Simulation summary

When a (111)-oriented surface of NiZn3 [Pm-3m] is calculated with r2SCAN (remark: on (111), nearest to Ni), the energy barrier for dissociating gaseous H2S on the surface (r²SCAN) is 0.10 eV, the activation barrier E_a for H2S(ads) dissociation calculated with the r2SCAN functional is 0.22 eV, the E_TS(H2S dissociation, r²SCAN) is 0.1 eV and the r2SCAN dissociative adsorption energy of H2S (adjacent fragments) is -0.82 eV.
When SnTaS4 [P3m1] is calculated with r2SCAN, the cell volume per atom is 22.5 Å³ per atom.